* ReBr₃ in R3̄m: r²SCAN+rVV10 atomic volume 29.8 Å³/atom
* Nb₃ReSe₈ in Cm: r²SCAN+rVV10 atomic volume 21.6 Å³/atom
* P₀.₅Cu₁.₅O in Pn3̄m, randomly mixed alloy: DFT-r2SCAN (remark: The cell didn't keep the structure that is given, since its atoms moved up to 2.7 Å from their sites and it was strained by 6%, so its values are those of a distorted form) atomic volume 13.6 Å³/atom
* Rh₀.₂₆₇Pb₀.₇₃₃Se in Fm3̄m, randomly mixed alloy: r²SCAN+rVV10 (remark: The cell didn't keep the structure that is given, since its atoms moved up to 1.4 Å from their sites and it was strained by 7%, so its values are those of a distorted form) atomic volume 25.7 Å³/atom
* Sn₀.₆₂₅Ge₀.₃₇₅S in Pnma, randomly mixed alloy: r²SCAN+rVV10 atomic volume 23.4 Å³/atom
* Ca₃AsCl₃ in Pm3̄m: r²SCAN+rVV10 atomic volume 26.7 Å³/atom
* L12 Cu₃Ag in Pm3̄m: DFT-r2SCAN atomic volume 12.9 Å³/atom
* Y₀.₈₇₅Sc₀.₁₂₅VO₄ in I4₁/amd, randomly mixed alloy: DFT-r2SCAN atomic volume 13.1 Å³/atom